Simulation summary

Q: What does r2SCAN give for NaCl-type ScSb?
A: The ν (Hill average) is 0.254, the isotropic aggregate VP is 4.821 km/s, the speed of sound (shear waves, polycrystal) is 2.770 km/s and the θD^el is 311.0 K.